[r²SCAN, harmonic] Y2Au3Al5 [Cmc21], element: Al: lowest Γ-point optical phonon frequency (r2SCAN, negative if imaginary) = 48 cm⁻¹, max. phonon frequency at q = 0 (r2SCAN, without NAC) = 348 cm⁻¹, ω_min at cell-doubling q-points (r2SCAN, negative if imaginary) = 29 cm⁻¹, largest-magnitude imaginary frequency in the r2SCAN phonon spectrum (shown as negative, 0 if none) = 0 cm⁻¹, ω_max (r2SCAN) = 349 cm⁻¹, phonon DOS centroid (r2SCAN) = 179 cm⁻¹
[r²SCAN+U with the gap of HSE06, with independent particles] Li2 Mn5 O10 [P-1]: k_film(365 nm) = 0.52, thin-film refractive index (n) at λ = 365 nm = 2.50
[r²SCAN] CsBaVO4 [P212121]: total magnetic moment per atom = 0.00 μB/atom
[r²SCAN] Al4 N5 Sc1 [R3m], temperature: 300, grain: 20: maximum directional lattice thermal conductivity at 300 K from the Boltzmann transport equation with r2SCAN = 130.07 W/mK, direction-averaged phonon thermal conductivity of the isotopically pure crystal at 300 K from the Boltzmann transport equation with r2SCAN = 99.46 W/mK, r2SCAN BTE 4ph share of heat-carrying phonon scattering at T = 300 K = 3.0 %, phonon mean-free-path at a normalised accumulated thermal conductivity of 0.5 at 300 K (Peierls–Boltzmann equation, r²SCAN) = 79.4 nm, lattice contribution to the thermal conductivity along a at 300 K (Boltzmann transport, r2SCAN functional) = 130.07 W/mK, b-axis lattice thermal conductivity at 300 K from the Boltzmann transport equation with r2SCAN = 130.07 W/mK
[strained cells' levels (r²SCAN, without spin-orbit coupling)] Sr2HgSn [Fm-3m], temperature: 600, bands: hse06, carriers: electrons, doping: 19: electron deformation potential = 1.7 eV
[r²SCAN+rVV10] Bi1 K1 Pb1 [Pnma]: shear modulus μ = 3 GPa, Young's modulus = 10 GPa
[r²SCAN] Sr2Br3F13 [P-1], (1-10) surface: surface energy σ = 0.13 J/m2
[PBEsol] Sc2ZrBC3 [P4/mmm]: total magnetic moment per atom = 0.00 μB/atom
[r²SCAN] 3R-tantalum carbosulfide [R-3m]: energy width ΔE of the transparent range above the lowest plasmon resonance = 0.00 eV, width of the photon-energy range with indefinite permittivity = 1.13 eV, CIELAB chroma C*ab = 8, CIE L* = 60, a* (redness/greenness) = -2, CIELAB b* = -8
[r²SCAN] RbBa3O2 [Cmcm]: E_form = -1.81 eV/atom
[r²SCAN] Co2 Cu2 Hf3 Sb4 [Cmm2]: atomic volume = 20.1 Å³ per atom
[r²SCAN] LuAlO3 [Pnma]: bulk elastic modulus = 221 GPa
[G0W0 with spin-orbit coupling] Ag1 S2 Sc1 [P-3m1]: calculated E_gap = 2.05 eV
[r²SCAN] rubidium aluminate [Pbca]: total magnetic moment per atom = 0.00 μB/atom
[r²SCAN] B1 Ca2 Cl1 N2 [R-3m]: E_form = -1.75 eV/atom
[r²SCAN] scandium oxyfluoride [Pmn2_1]: E_form = -4.04 eV/atom
[HSE06 with spin-orbit coupling] bismuth dioxide [P6_3/mmc]: energy gap Eg from HSE06 with spin-orbit interaction = 0.17 eV, topological gap (HSE06) = 0.17 eV
[optB86b-vdW] boron monosulfide [P6_3/mmc]: D_calc = 2.60 g/cc, formation energy with respect to competing phases = 9 meV per atom
[r²SCAN] Al5(SH)S7 [P1]: D_calc = 2.07 g/cc, cohesion energy = 4.23 eV/atom
[r²SCAN+U] Fe1 Mg4 O5 [I4/m]: atomic volume = 9.5 Å³ per atom
[Boltzmann equation in r²SCAN] Be3 Ge1 N5 P1 [P2_1], temperature: 300: κl,avg at T = 300 K (r²SCAN) = 56.5 W/mK, lowest directional κL at 300 K (r2SCAN, phonon BTE) = 43.38 W/mK, anisotropy factor κ_lat(max)/κ_lat(min) at T = 300 K from the BTE with the r2SCAN meta-GGA = 1.57, ⟨Γ/ω⟩ (phonon BTE, r2SCAN, 300 K) = 0.22 %, relative coherence contribution to the lattice thermal conductivity at 300 K (BTE, r2SCAN) = 0.33 %
[r²SCAN+rVV10] S4 Si1 Sn1 [C2/m]: bulk elastic modulus = 32 GPa
[r²SCAN] Bi1 Hf1 [Cmcm]: total magnetic moment per atom = 0.00 μB/atom
[HSE06] Cs2 O3 Pb2 [R-3m]: total magnetic moment per atom = 0.00 μB/atom